Relaxed structures from a DFT study of interstitial O near the interface of monoclinic HfO2(001) on amorphous SiO2

They can include metastable forms and reference structures, such as a clean host or a free molecule. Learned potentials proposed many of the starting structures, and made any amorphous part.

A periodic cell (Hf50O179Si39, charge -2), relaxed in r2SCAN:
268
Lattice="11.4649 0 0 0.1224 11.5557 0 0 0 26.6217" pbc="T T T"
O 3.429 11.253 0.034
O 10.504 1.82 0.097
O 0.541 4.046 0.05
O 1.008 6.687 0.085
O 8.001 8.879 0.084
O 5.705 7.202 0.182
O 2.929 8.513 0.186
O 6.196 4.19 0.304
O 2.807 2.259 0.508
O 9.677 5.308 0.506
O 0.65 9.295 0.502
O 7.432 0.142 0.799
Hf 5.626 11.333 0.854
Hf 3.965 6.856 1.038
Hf 10.044 9.022 0.965
Hf 0.804 2.223 1.219
Hf 7.809 4.486 1.254
Hf 9.131 0.78 1.422
Hf 4.782 3.205 1.414
Hf 6.902 7.872 1.54
Hf 0.184 5.595 1.574
Hf 2.449 10.081 1.586
O 1.215 0.307 1.772
O 8.332 2.675 1.787
O 3.708 4.911 1.791
O 5.903 9.547 1.928
O 10.654 7.356 1.988
O 5.559 1.477 2.396
O 7.817 6.188 2.438
O 10.168 10.694 2.39
O 0.956 3.763 2.533
O 3.293 8.444 2.643
O 4.018 11.03 2.591
O 10.843 1.758 2.73
O 5.329 7.022 2.699
O 8.647 8.69 2.67
O 6.357 4.048 2.817
O 1.699 6.27 2.824
O 3.578 2.815 3.235
O 10.357 5.117 3.22
O 1.248 9.742 3.277
O 8.274 0.624 3.359
Hf 0.224 0.001 3.644
Hf 7.162 2.315 3.702
Hf 2.653 4.603 3.675
Hf 9.491 6.981 3.691
Hf 5.083 9.022 3.813
Hf 4.018 0.976 3.99
Hf 10.881 3.363 4.138
Hf 1.806 7.921 4.12
Hf 8.682 10.3 4.068
Hf 6.261 5.779 4.184
O 6.66 10.29 4.336
O 1.974 0.746 4.388
O 8.887 3.068 4.488
O 11.249 7.555 4.544
O 4.311 5.328 4.554
O 6.563 7.799 4.573
O 5.869 1.306 5.045
O 10.57 10.558 5.045
O 1.339 3.602 5.098
O 8.265 5.871 5.089
O 3.694 8.114 5.193
O 11.173 1.458 5.324
O 9.011 8.407 5.336
O 4.377 10.602 5.283
O 6.607 3.723 5.362
O 2.04 6.047 5.42
O 3.614 1.952 5.921
O 1.395 8.958 5.908
O 10.517 4.361 5.963
O 8.297 11.236 5.967
Hf 6.274 10.997 6.242
Hf 1.614 1.713 6.259
Hf 8.467 4.089 6.312
O 5.944 6.232 6.305
Hf 10.861 8.612 6.313
Hf 3.905 6.294 6.423
Hf 7.589 7.385 6.604
Hf 9.914 0.416 6.687
Hf 5.313 2.736 6.694
Hf 3.135 9.624 6.711
Hf 0.774 5.041 6.769
O 6.636 9.129 7.043
O 2.135 11.414 7.03
O 8.96 2.233 7.108
O 4.224 4.411 7.125
O 11.318 6.845 7.219
O 10.889 10.274 7.635
O 6.218 1.044 7.653
O 1.635 3.327 7.724
O 8.564 5.674 7.741
O 4 7.939 7.788
O 0.1 1.277 7.944
O 4.756 10.534 7.916
O 7 3.634 7.971
O 9.334 8.21 7.982
O 2.435 5.905 8.059
O 8.851 0.097 8.528
O 2.003 9.283 8.5
O 4.294 2.409 8.577
O 11.138 4.704 8.625
O 6.696 7.086 8.704
Hf 7.905 1.876 8.865
Hf 5.661 8.804 8.915
Hf 1.085 11.093 8.851
Hf 3.3 4.167 8.975
Hf 10.193 6.523 9.003
Hf 4.701 0.575 9.272
Hf 9.374 9.824 9.31
Hf 0.144 2.884 9.35
Hf 7.093 5.232 9.359
Hf 2.475 7.549 9.437
O 2.699 0.234 9.674
O 7.379 9.582 9.683
O 5.079 4.923 9.817
O 9.622 2.445 9.862
O 0.501 7.117 9.897
O 6.587 0.831 10.242
O 11.248 10.107 10.196
O 2.001 3.145 10.316
O 8.936 5.391 10.387
O 4.409 7.727 10.401
O 0.446 0.977 10.537
O 7.309 3.299 10.507
O 5.123 10.22 10.504
O 2.803 5.576 10.636
O 9.656 7.92 10.708
O 4.309 1.585 11.092
O 2.092 8.848 11.104
O 8.957 10.944 11.132
O 11.233 3.872 11.257
Hf 2.301 1.19 11.517
O 6.695 6.114 11.53
Hf 9.19 3.647 11.554
Hf 4.697 5.924 11.593
Hf 7.048 10.463 11.57
Hf 0.093 8.257 11.673
Hf 6.124 2.197 11.76
Hf 10.734 11.527 11.807
Hf 3.835 9.461 11.886
Hf 1.539 4.574 12.016
Hf 8.395 7.03 12.337
O 7.503 8.754 12.343
O 3.011 11.135 12.377
O 4.986 3.839 12.461
O 1.439 6.884 12.552
O 10.996 9.837 12.711
O 9.626 1.645 12.789
O 7.187 0.667 12.868
O 2.519 2.874 12.853
O 7.593 3.075 13.03
O 3.982 7.734 13.019
O 0.671 0.657 13.145
O 9.338 4.935 13.088
O 5.449 10.494 13.079
O 10.465 7.076 13.155
O 3.273 5.399 13.254
Si 3.986 3.087 13.523
O 4.756 1.583 13.631
Si 8.233 1.705 13.621
Si 2.692 6.884 13.568
O 0.47 4.788 13.658
Si 10.578 5.591 13.917
Si 5.013 0.027 14.229
O 8.056 6.949 14.348
O 1.577 9.813 14.263
Si 0.808 11.279 14.449
O 3.902 3.556 15.027
O 2.261 7.381 15.06
O 3.925 10.991 15.094
O 10.772 11.029 15.071
O 8.179 1.677 15.252
O 6.122 0.221 15.385
O 10.401 5.409 15.53
Si 1.567 8.774 15.517
O 8.908 9.146 15.569
O 1.514 0.4 15.699
Si 8.196 7.678 15.755
O 11.476 8.618 15.913
Si 10.323 9.772 16
Si 6.875 1.368 16.213
Si 2.876 11.09 16.298
O 5.975 2.717 16.435
O 6.74 7.847 16.428
Si 4.586 3.571 16.471
O 2.39 9.573 16.683
O 4.769 5.137 16.816
O 9.011 6.92 16.973
Si 10.238 5.878 17.061
O 3.485 2.938 17.46
O 10.249 10.293 17.516
O 3.382 0.283 17.577
O 0.124 6.604 17.585
O 7.209 0.766 17.681
O 4.54 7.703 17.655
Si 6.052 8.311 17.795
Si 4.169 6.143 17.941
O 6.288 9.9 17.882
O 2.585 5.986 18.106
O 9.999 4.703 18.203
Si 3.053 1.673 18.35
O 1.478 1.703 18.685
Si 7.022 11.083 18.709
Si 1.181 6.389 18.778
Si 10.06 10.574 19.08
O 6.595 7.701 19.212
O 4.908 5.679 19.299
O 10.718 0.38 19.45
O 8.457 10.672 19.364
O 1.344 7.736 19.639
O 3.969 1.751 19.662
Si 10.681 4.4 19.677
O 0.625 5.202 19.726
Si 0.364 1.479 19.845
O 5.95 11.421 19.868
O 10.996 2.849 19.968
O 10.751 9.389 19.952
Si 6.081 6.444 20.099
O 7.328 5.463 20.336
Si 0.743 8.933 20.522
O 1.817 10.158 20.454
Si 4.815 0.829 20.677
O 9.753 4.88 20.912
O 1.169 1.03 21.199
O 3.673 0.033 21.543
O 5.821 1.774 21.495
O 5.416 6.836 21.531
Si 8.296 5.05 21.569
Si 2.191 11.271 21.593
O 5.188 4.221 22.059
O 0.602 8.489 22.074
O 7.728 3.631 22.17
Si 6.23 3.028 22.415
Si 5.021 5.727 22.657
O 8.284 6.25 22.673
O 1.722 10.641 23.026
O 3.559 5.883 23.259
Si 0.785 9.342 23.448
O 6.091 2.437 23.92
O 6.044 5.848 23.892
Si 7.416 6.66 24.016
O 10.792 9.796 23.953
O 7.128 8.224 24.241
O 10.155 0.688 24.305
O 11.223 2.981 24.409
O 1.75 4.597 24.378
O 8.28 10.453 24.502
O 3.576 1.404 24.6
O 1.433 8.45 24.62
Si 3.236 5.132 24.684
O 10.746 5.498 24.729
Si 9.82 10.763 24.803
Si 4.854 2.385 24.954
O 4.205 3.855 24.951
Si 0.349 4.342 25.072
Si 11.101 1.604 25.202
O 8.201 6.048 25.285
Si 7.27 9.456 25.322
O 1.143 1.063 25.635
Si 9.743 6.234 25.765
O 5.948 10.233 25.784
O 3.399 6.083 25.913
Si 2.772 1.055 25.974
O 10.138 7.761 25.959
Si 1.436 8.156 26.223
O 5.266 1.796 26.42
O 10.007 10.778 26.412

A periodic cell (Hf50O179Si39), relaxed in r2SCAN:
268
Lattice="11.4649 0 0 0.1224 11.5557 0 0 0 26.6217" pbc="T T T"
O 2.609 2.207 0.104
O 2.89 8.594 0.093
O 7.941 8.798 0.09
O 3.488 11.26 0.052
O 10.823 1.693 0.195
O 0.576 4.107 0.182
O 6.218 4.148 0.249
O 1.188 6.727 0.222
O 0.598 9.311 0.501
O 9.654 5.32 0.577
Hf 5.724 11.387 0.62
O 7.49 0.289 0.66
O 5.395 6.963 0.912
Hf 3.463 6.731 1.048
Hf 9.998 9.02 0.961
Hf 4.802 3.198 1.281
Hf 7.794 4.512 1.252
Hf 9.221 0.829 1.389
Hf 1.083 2.296 1.429
Hf 2.421 10.086 1.527
Hf 0.116 5.613 1.631
Hf 6.805 7.997 1.676
O 1.252 0.293 1.815
O 8.378 2.72 1.793
O 3.631 4.788 1.786
O 5.843 9.744 1.864
O 10.654 7.401 2.035
O 5.435 1.551 2.392
O 10.146 10.705 2.387
O 7.742 6.186 2.474
O 3.307 8.38 2.58
O 0.831 3.907 2.658
O 8.605 8.702 2.71
O 10.883 1.755 2.801
O 2.987 2.541 2.75
O 6.284 4.027 2.796
O 1.786 6.263 2.806
O 3.868 10.992 2.764
O 8.178 0.603 3.281
O 10.261 5.158 3.259
O 1.246 9.707 3.261
O 5.952 7.651 3.548
Hf 7.126 2.297 3.695
Hf 2.646 4.489 3.704
Hf 9.478 7.013 3.725
Hf 4.837 9.376 3.749
Hf 0.337 11.528 3.654
Hf 3.897 1.074 3.945
Hf 1.782 7.923 4.128
Hf 8.652 10.332 4.079
Hf 10.816 3.381 4.159
Hf 6.316 5.724 4.16
O 4.311 5.486 4.392
O 6.639 10.1 4.434
O 1.892 0.75 4.491
O 8.831 3.063 4.511
O 11.232 7.55 4.583
O 5.842 1.321 5.034
O 3.971 3.109 5.058
O 1.277 3.574 5.135
O 8.22 5.969 5.137
O 10.527 10.549 5.051
O 3.641 8.267 5.163
O 4.336 10.76 5.331
O 11.065 1.474 5.377
O 6.634 3.836 5.378
O 2.055 6.043 5.423
O 8.938 8.418 5.374
O 3.532 2.004 5.944
O 1.355 8.994 5.92
O 8.249 11.315 5.923
O 10.491 4.402 5.981
O 5.944 6.596 6.053
Hf 1.4 1.739 6.329
Hf 10.842 8.634 6.341
Hf 6.243 11.012 6.28
Hf 8.487 4.091 6.356
Hf 3.918 6.383 6.363
Hf 9.842 0.408 6.726
Hf 5.376 2.854 6.725
Hf 3.089 9.683 6.739
Hf 0.768 5.081 6.802
Hf 7.682 7.374 6.788
O 8.938 2.254 7.141
O 6.682 9.146 7.08
O 2.146 11.5 7.074
O 4.388 4.596 7.193
O 11.307 6.872 7.247
O 6.2 1.085 7.652
O 1.622 3.352 7.731
O 10.864 10.289 7.655
O 8.558 5.672 7.79
O 3.98 7.977 7.758
O 4.762 10.553 7.924
O 0.05 1.299 7.974
O 6.983 3.652 7.989
O 9.333 8.208 8.034
O 2.424 5.928 8.054
O 8.792 0.09 8.536
O 4.25 2.452 8.516
O 1.991 9.322 8.509
O 11.138 4.726 8.644
O 6.644 7.057 8.685
Hf 7.893 1.888 8.912
Hf 5.648 8.835 8.932
Hf 1.077 11.126 8.898
Hf 3.311 4.23 8.992
Hf 10.217 6.534 9.077
Hf 4.683 0.63 9.277
Hf 0.143 2.918 9.401
Hf 9.368 9.836 9.368
Hf 7.083 5.24 9.452
Hf 2.48 7.573 9.455
O 2.692 0.264 9.687
O 7.376 9.546 9.724
O 9.62 2.452 9.879
O 5.082 4.899 9.882
O 0.516 7.121 9.929
O 11.248 10.14 10.215
O 6.569 0.854 10.251
O 2.011 3.194 10.323
O 8.948 5.404 10.42
O 4.414 7.75 10.388
O 7.316 3.311 10.533
O 5.12 10.249 10.507
O 0.447 1.007 10.559
O 2.817 5.621 10.649
O 9.675 7.941 10.73
O 4.3 1.646 11.069
O 2.097 8.862 11.11
O 8.954 10.966 11.143
O 11.238 3.883 11.276
Hf 2.301 1.223 11.545
O 6.701 6.135 11.522
Hf 9.196 3.641 11.6
Hf 4.693 5.937 11.643
Hf 7.044 10.469 11.601
Hf 0.105 8.267 11.718
Hf 6.115 2.209 11.795
Hf 10.737 11.547 11.842
Hf 3.843 9.482 11.899
Hf 1.548 4.604 12.046
Hf 8.403 7.041 12.383
O 7.517 8.771 12.376
O 3.022 11.16 12.368
O 4.996 3.866 12.499
O 1.454 6.899 12.583
O 10.985 9.845 12.72
O 9.627 1.668 12.798
O 7.195 0.681 12.875
O 2.528 2.901 12.864
O 3.999 7.731 13.007
O 7.593 3.084 13.05
O 9.345 4.94 13.106
O 5.45 10.512 13.085
O 0.685 0.668 13.153
O 10.473 7.078 13.171
O 3.278 5.41 13.282
O 4.762 1.597 13.614
Si 8.236 1.715 13.646
Si 3.989 3.107 13.555
Si 2.708 6.903 13.6
O 0.474 4.796 13.67
Si 10.58 5.593 13.947
Si 5.02 0.046 14.245
O 1.589 9.83 14.269
O 8.068 6.931 14.363
Si 0.825 11.299 14.472
O 3.889 3.538 15.063
O 2.293 7.413 15.082
O 3.921 11.016 15.087
O 10.779 11.041 15.057
O 8.196 1.682 15.268
O 6.133 0.244 15.387
O 10.4 5.397 15.546
Si 1.586 8.803 15.54
O 8.93 9.131 15.539
O 1.523 0.424 15.716
Si 8.217 7.671 15.771
O 11.496 8.639 15.928
Si 10.328 9.782 15.991
Si 6.888 1.382 16.233
Si 2.895 11.122 16.315
O 5.992 2.733 16.437
O 6.756 7.829 16.422
Si 4.606 3.589 16.496
O 2.41 9.606 16.698
O 4.801 5.161 16.796
O 9.04 6.926 16.986
Si 10.256 5.868 17.083
O 3.519 2.978 17.512
O 10.222 10.326 17.49
O 3.427 0.324 17.57
O 0.159 6.579 17.578
O 7.225 0.775 17.691
O 4.565 7.716 17.665
Si 6.08 8.314 17.79
O 6.335 9.899 17.844
Si 4.206 6.152 17.938
O 2.626 5.977 18.102
O 10.015 4.692 18.217
Si 3.082 1.696 18.374
O 1.506 1.697 18.695
Si 7.045 11.075 18.7
Si 1.216 6.354 18.772
Si 10.068 10.566 19.065
O 6.641 7.709 19.204
O 4.966 5.678 19.284
O 8.472 10.674 19.373
O 10.751 0.349 19.452
O 1.359 7.691 19.648
O 3.993 1.749 19.689
Si 10.72 4.367 19.677
O 0.674 5.15 19.705
Si 0.39 1.452 19.85
O 5.951 11.38 19.843
O 10.753 9.346 19.888
O 11.012 2.815 19.977
Si 6.143 6.442 20.079
O 7.394 5.467 20.327
O 1.814 10.121 20.417
Si 0.733 8.903 20.487
Si 4.834 0.785 20.666
O 9.811 4.859 20.924
O 1.197 0.989 21.2
O 5.86 1.7 21.499
O 5.484 6.811 21.525
O 3.82 11.527 21.514
Si 8.344 5.005 21.551
Si 2.218 11.218 21.557
O 5.223 4.174 21.985
O 0.538 8.481 22.044
O 7.761 3.583 22.129
Si 6.264 2.986 22.365
Si 5.051 5.67 22.594
O 8.329 6.164 22.709
O 1.785 10.556 22.985
O 3.577 5.823 23.174
Si 0.768 9.334 23.402
O 6.092 2.451 23.893
O 6.041 5.753 23.874
O 10.816 9.875 23.939
Si 7.416 6.556 24.005
O 7.105 8.118 24.246
O 10.055 0.759 24.416
O 1.711 4.759 24.442
O 3.639 1.248 24.463
O 11.48 2.865 24.54
O 8.299 10.359 24.458
Si 3.249 5.138 24.618
O 1.334 8.387 24.588
Si 4.806 2.337 24.848
O 10.693 5.355 24.817
Si 9.804 10.784 24.792
O 4.112 3.785 24.904
Si 11.248 1.451 25.245
Si 0.394 4.294 25.179
O 1.166 0.569 25.295
O 8.163 6.006 25.339
Si 7.3 9.37 25.266
O 5.981 10.186 25.683
Si 2.704 0.881 25.755
O 3.538 6.11 25.82
Si 9.714 6.178 25.791
O 10.178 7.691 25.997
Si 1.384 8.204 26.188
O 5.227 1.797 26.344
O 9.949 10.742 26.415

A periodic cell (Hf50O179Si39, charge -2), relaxed in r2SCAN:
268
Lattice="11.4649 0 0 0.1224 11.5557 0 0 0 26.6217" pbc="T T T"
O 3.473 11.193 0.04
O 10.623 1.746 0.103
O 0.526 4.019 0.093
O 1.065 6.639 0.115
O 7.962 8.826 0.124
O 2.909 8.48 0.206
O 6.16 4.107 0.251
O 2.736 2.149 0.376
O 0.628 9.246 0.496
O 7.5 0.217 0.616
O 9.655 5.26 0.551
Hf 5.715 11.376 0.699
O 5.527 6.932 0.848
Hf 10.037 8.98 0.967
Hf 7.745 4.486 1.225
Hf 3.634 6.659 1.191
Hf 0.859 2.238 1.273
Hf 4.732 3.118 1.298
Hf 9.17 0.783 1.392
O 3.392 4.62 1.475
Hf 0.163 5.556 1.606
Hf 2.437 10.045 1.561
Hf 6.872 7.978 1.721
O 1.227 0.283 1.772
O 8.346 2.687 1.774
O 5.855 9.703 1.874
O 10.628 7.318 1.989
O 5.5 1.381 2.306
O 10.163 10.682 2.376
O 7.75 6.128 2.458
O 0.954 3.759 2.599
O 3.324 8.406 2.631
O 10.852 1.734 2.746
O 8.669 8.674 2.719
O 6.261 3.959 2.781
O 1.706 6.287 2.773
O 3.878 10.957 2.77
O 3.544 2.769 3.143
O 4.285 6.034 3.237
O 8.201 0.572 3.269
O 10.352 5.108 3.25
O 1.247 9.706 3.271
Hf 2.826 4.61 3.64
O 6.129 7.72 3.615
Hf 0.368 11.538 3.641
Hf 7.189 2.302 3.675
Hf 9.469 6.938 3.716
Hf 4.884 9.339 3.774
Hf 4.003 1.024 4.002
Hf 6.058 5.651 4.12
Hf 1.818 7.903 4.135
Hf 8.686 10.311 4.082
Hf 10.924 3.354 4.157
O 1.952 0.777 4.412
O 6.672 10.167 4.428
O 8.916 3.024 4.488
O 11.232 7.547 4.56
O 5.867 1.346 4.973
O 10.563 10.556 5.042
O 1.35 3.645 5.14
O 4.338 4.571 5.133
O 8.203 5.953 5.118
O 3.684 8.246 5.2
O 11.175 1.472 5.343
O 6.712 3.762 5.352
O 2.128 6.098 5.405
O 8.946 8.411 5.367
O 4.381 10.729 5.354
O 3.602 1.999 5.921
O 10.528 4.414 5.947
O 1.377 8.973 5.921
O 8.3 11.332 5.922
O 5.886 6.591 5.995
Hf 1.612 1.758 6.275
Hf 8.511 4.095 6.304
Hf 10.856 8.624 6.314
Hf 6.286 11.053 6.277
Hf 3.913 6.317 6.447
Hf 5.204 3.008 6.605
Hf 9.919 0.441 6.69
Hf 7.662 7.35 6.712
Hf 3.116 9.659 6.736
Hf 0.797 5.063 6.765
O 2.126 11.443 7.042
O 9.004 2.264 7.129
O 6.685 9.149 7.063
O 11.328 6.869 7.23
O 4.591 4.744 7.536
O 6.189 1.149 7.61
O 10.881 10.296 7.639
O 1.675 3.38 7.741
O 8.572 5.706 7.742
O 3.985 7.966 7.806
O 4.786 10.561 7.931
O 0.108 1.315 7.958
O 7.051 3.677 7.973
O 9.342 8.215 8.016
O 2.421 5.918 8.07
O 8.806 0.099 8.501
O 4.234 2.484 8.505
O 2.004 9.314 8.519
O 11.136 4.717 8.607
O 6.618 7.036 8.65
Hf 7.885 1.904 8.841
Hf 5.663 8.833 8.913
Hf 1.087 11.128 8.862
Hf 10.213 6.53 9.031
Hf 3.319 4.242 9.064
Hf 4.698 0.669 9.219
Hf 9.376 9.858 9.318
Hf 0.146 2.914 9.364
Hf 7.062 5.214 9.389
Hf 2.485 7.579 9.462
O 2.705 0.279 9.664
O 7.394 9.529 9.72
O 9.628 2.452 9.87
O 0.513 7.125 9.92
O 5.11 4.84 10.037
O 6.565 0.862 10.221
O 11.244 10.133 10.198
O 1.987 3.182 10.355
O 8.916 5.389 10.361
O 4.421 7.742 10.422
O 0.453 0.999 10.547
O 7.321 3.303 10.511
O 5.131 10.243 10.5
O 2.816 5.621 10.681
O 9.674 7.915 10.741
O 4.304 1.671 11.054
O 2.093 8.866 11.116
O 8.952 10.989 11.111
O 11.229 3.922 11.258
Hf 2.31 1.221 11.513
Hf 9.193 3.668 11.551
O 6.71 6.184 11.6
Hf 7.045 10.487 11.566
Hf 4.721 5.944 11.689
Hf 0.097 8.273 11.699
Hf 6.116 2.235 11.761
Hf 10.732 11.553 11.81
Hf 3.848 9.482 11.886
Hf 1.539 4.6 12.048
Hf 8.408 7.084 12.386
O 7.557 8.826 12.406
O 3.026 11.163 12.367
O 5.006 3.855 12.571
O 1.442 6.904 12.582
O 10.982 9.861 12.714
O 9.629 1.659 12.798
O 7.177 0.701 12.854
O 2.52 2.894 12.867
O 7.603 3.102 13.028
O 0.674 0.67 13.145
O 9.338 4.975 13.077
O 3.975 7.771 13.052
O 5.457 10.496 13.078
O 10.483 7.106 13.204
O 3.273 5.428 13.31
O 4.733 1.566 13.626
Si 8.229 1.728 13.617
Si 3.975 3.072 13.568
Si 2.689 6.916 13.604
O 0.462 4.798 13.68
Si 10.57 5.606 13.936
Si 5.01 0.021 14.232
O 1.566 9.823 14.274
O 8.094 6.975 14.393
Si 0.81 11.297 14.452
O 3.835 3.492 15.082
O 2.255 7.404 15.096
O 3.93 10.964 15.092
O 10.776 11.05 15.081
O 8.169 1.693 15.248
O 6.12 0.228 15.383
O 10.373 5.387 15.543
Si 1.56 8.798 15.542
O 8.905 9.18 15.638
O 1.53 0.424 15.689
Si 8.229 7.692 15.805
O 11.471 8.642 15.947
Si 10.331 9.808 16.031
Si 6.871 1.376 16.213
Si 2.885 11.108 16.295
O 5.963 2.719 16.441
Si 4.574 3.572 16.496
O 6.765 7.805 16.467
O 2.382 9.604 16.703
O 4.772 5.148 16.786
O 9.064 6.943 17.014
Si 10.265 5.867 17.076
O 3.5 2.979 17.54
O 10.294 10.36 17.538
O 3.415 0.319 17.55
O 0.184 6.561 17.555
O 7.218 0.773 17.678
O 4.556 7.71 17.67
Si 6.067 8.315 17.81
O 6.318 9.902 17.846
Si 4.207 6.142 17.939
O 2.631 5.97 18.144
O 10.025 4.704 18.232
Si 3.063 1.676 18.37
O 1.488 1.668 18.7
Si 7.037 11.079 18.693
Si 1.215 6.383 18.776
Si 10.075 10.59 19.105
O 6.607 7.738 19.243
O 4.989 5.665 19.269
O 8.467 10.674 19.362
O 10.718 0.39 19.524
O 1.357 7.751 19.604
O 3.967 1.721 19.689
Si 10.716 4.401 19.702
O 0.65 5.22 19.747
O 5.949 11.38 19.845
Si 0.392 1.471 19.884
O 11.05 2.857 20
O 10.76 9.387 19.956
Si 6.121 6.454 20.104
O 7.387 5.502 20.352
O 1.829 10.159 20.444
Si 0.758 8.931 20.51
Si 4.837 0.791 20.672
O 9.789 4.866 20.942
O 1.214 1.02 21.228
O 5.87 1.736 21.455
O 5.427 6.815 21.53
Si 8.327 5.032 21.583
Si 2.228 11.246 21.6
O 3.834 11.547 21.553
O 5.186 4.19 21.977
O 7.732 3.61 22.145
O 0.63 8.464 22.056
Si 6.231 3.009 22.365
Si 5.014 5.678 22.619
O 8.32 6.192 22.73
O 1.779 10.586 23.022
O 3.555 5.838 23.216
Si 0.818 9.307 23.437
O 6.04 2.438 23.867
O 6.04 5.743 23.864
O 10.836 9.793 23.931
Si 7.404 6.557 24.045
O 10.1 0.674 24.322
O 7.093 8.11 24.294
O 11.362 2.892 24.436
O 1.715 4.708 24.43
O 3.556 1.314 24.526
O 8.32 10.32 24.463
O 1.429 8.395 24.614
Si 3.235 5.165 24.685
O 10.671 5.382 24.765
Si 9.833 10.718 24.789
Si 4.785 2.354 24.872
O 4.114 3.81 24.926
Si 0.349 4.298 25.109
Si 11.166 1.496 25.187
Si 7.296 9.377 25.313
O 8.145 5.956 25.351
O 1.147 0.774 25.472
O 5.976 10.189 25.693
Si 9.702 6.159 25.801
Si 2.735 0.919 25.886
O 3.506 6.166 25.851
O 10.112 7.688 25.963
Si 1.437 8.118 26.217
O 5.235 1.755 26.321
O 10.011 10.717 26.396
